DFT results

We ran PBE on NiH (Fm$\bar{3}$m) and found that its Fermi-surface average of v$_{F}$ is 4.077 10⁵ m/s. We ran PBEsol on substitutional fluorine on the nitrogen site (FN) (next to 6 Nb) in TaNbN$_{2}$ (P$\bar{6}$m2) (25% F) and found that its a is 2.915 angstrom, its c is 13.65 angstrom, its average distance from the impurity site to the 6 nearest atoms is 2.536 angstrom and its ΔV/V (per-atom volumes) is 17.91 %. We ran PBEsol on LiNbO3-type LiOsO$_{3}$ (R3c) and found that its density of states N(E) averaged over approximately E$_{F}$ ± 0.2 eV is 0.541 states/eV per atom. When a nanosheet of 1T-SnSSe (4 layers) is calculated with HSE06@PBE (remark: doubtful), the EA is 5.77 eV.